Computed values

Crystal  Space group  experiment  Functional  Result
trigonal ErYSeO6  P312, No. 149  -  r²SCAN+rVV10  volumetric mass density 6.30 g/cm3; energy above the convex hull of competing phases 184 meV/atom
monoclinic YTi3N5  Cm, No. 8  -  r2SCAN  volumetric mass density 4.79 g/cm3; energy of cohesion 6.32 eV per atom
monoclinic NbCuAu3As3  C2/m, No. 12  -  r²SCAN+rVV10  volumetric mass density 11.43 g/cm3; energy above the convex hull of competing phases 59 meV/atom; energy of cohesion 4.14 eV per atom; D(EF) 0.19 per eV per atom
monoclinic Cu2Ti2O5  C2/c, No. 15  -  r2SCAN  volumetric mass density 4.85 g/cm3; energy above the convex hull of competing phases 47 meV/atom; energy of cohesion 5.83 eV per atom
rhombohedral HfVO3  R-3, No. 148  -  r²SCAN+U  volumetric mass density 7.78 g/cm3; energy above the convex hull of competing phases 61 meV/atom
CsCl-type GdAl  Pm-3m  density 5.937 g/cm³ (cubic, X-ray density)  r2SCAN  volumetric mass density 6.37 g/cm3; energy of cohesion 4.21 eV per atom; D(EF) 0.198 per eV per atom
L12 Fe3Ge  -  -  r²SCAN+rVV10  volumetric mass density 8.20 g/cm3; energy above the convex hull of competing phases -21 meV/atom; energy of cohesion 4.80 eV per atom; D(EF) 0.35 per eV per atom
rhombohedral Mg4BeSi5F30  R-3, No. 148  -  r2SCAN  volumetric mass density 3.18 g/cm3; energy above the convex hull of competing phases 26 meV/atom; energy of cohesion 5.06 eV per atom
tetragonal Mn2Ga  I4/mmm, No. 139  -  PBEsol  volumetric mass density 8.76 g/cm3; energy above the convex hull of competing phases -14 meV/atom; D(EF) 0.96 per eV per atom
orthorhombic CeMoO3  Pnma, No. 62  -  r²SCAN+U  volumetric mass density 7.10 g/cm3; energy above the convex hull of competing phases -41 meV/atom
ReCoB  Pnma  -  r2SCAN  volumetric mass density 14.48 g/cm3; energy above the convex hull of competing phases 27 meV/atom; energy of cohesion 6.37 eV per atom; D(EF) 0.62 per eV per atom
monoclinic Ta4CuC  Cm, No. 8  -  r2SCAN  volumetric mass density 14.81 g/cm3; energy above the convex hull of competing phases 57 meV/atom; D(EF) 0.57 per eV per atom
Rb13Fe17O32  C2  -  r²SCAN+U  volumetric mass density 4.06 g/cm3; energy above the convex hull of competing phases 55 meV/atom
trigonal NiAlAsSe  P3m1, No. 156  -  r²SCAN+rVV10  volumetric mass density 5.22 g/cm3; energy of cohesion 4.15 eV per atom; D(EF) 0.322 per eV per atom
Co2O(SO4)  C2/m  -  r2SCAN  volumetric mass density 4.29 g/cm3; energy above the convex hull of competing phases 105 meV/atom; energy of cohesion 4.60 eV per atom
monoclinic Li2MoTe3  C2/m, No. 12  -  r2SCAN  volumetric mass density 5.66 g/cm3; energy above the convex hull of competing phases 196 meV/atom; energy of cohesion 3.15 eV per atom; D(EF) 0.39 per eV per atom